[r2SCAN + SOC] Cs2KCoC6N6 (P21/c): valence-band spin splitting = 0.00 meV, k-linear spin-splitting coefficient of the valence band = 0.00 eV Å, conduction band spin-splitting energy = 0.00 meV, conduction-band spin-splitting coefficient α = 0.00 eV Å
[r2SCAN] Zn3AgRh2 (P4/mmm): bare plasma frequency ωpl = 5.36 eV, √⟨v_F²⟩ = 8.18 ×10⁵ m/s, resistivity–mean free path product (ρλ) = 14.5 ×10⁻¹⁶ Ω m², smallest principal plasma frequency = 4.61 eV, ħω_p (max) = 5.69 eV, resistivity × MFP along the best axis = 12.4 ×10⁻¹⁶ Ω m²
[r2SCAN] PtW (Amm2): dNN(W–Pt) = 2.75 angstrom, W–W nearest-neighbor distance = 2.75 angstrom, Pt–Pt nearest-neighbor distance = 2.77 angstrom
[r2SCAN] Pt6ZrHf (P63/mmc): cell volume per atom = 16.2 Å³ per atom